Computed values

crystal & symmetry & case & method & computed energy gap [eV] & lab value \\
\hline
SnGe4Si7 & P3m1 & - & HISS & 0.47 & - \\
B3NP2 & Imm2 & +1.5% uniaxial strain along [010] & r2SCAN & 0.84 & - \\
LiAgSc2Te4 & I-4 & - & PBE0 & 3.03 & - \\
LiZrPtIn & F-43m & -1% isotropic strain within the (001) plane & WC & 1.13 & - \\
TiZr3 & Pm-3m & - & HSE06 & 0.00 & Ti0.25Zr0.75 (alloy, α (hcp), P63/mmc): band gap 0 eV (a metal, no gap) \\
BaSn2Te3 & C2/c & - & vdW-DF-cx & 0.88 & - \\
PtAg5 & P4/mmm & - & HSE12s & 0.00 & - \\
SnZn3Se2Te2 & Amm2 & - & HSE06 & 1.16 & - \\